DFT results

At the r2SCAN+rVV10 level, rhombohedral CdGaSbSe (space group R3m) shows an electrons' distance to the next band at their edge of 0.69 eV, a holes' least distance to the next band, among the states near their edge of 0.00 eV, a hole mass in the lightest direction of 0.24 mₑ, a hole mass in the heaviest direction of 1.67 mₑ, a distance from the holes' edge to the other spin's of 0.00 eV and a holes' distance to the next band at their edge of 0.00 eV.
According to r2SCAN, triclinic C16Lu7MoNb8 (space group P-1) has a density of 9.55 g/cm³, an energy above competing phases of 16 meV/atom, a cohesive energy of 7.17 eV/atom and a states at Fermi level of 0.23 per eV per atom.
According to r2SCAN+rVV10, monoclinic Bi3Pd2Sr2 (space group C2/m) has a volume of 28.6 Å³ per atom.
According to r2SCAN, hexagonal CuGaZr (space group P63/mmc) has a formation energy of -0.49 eV per atom.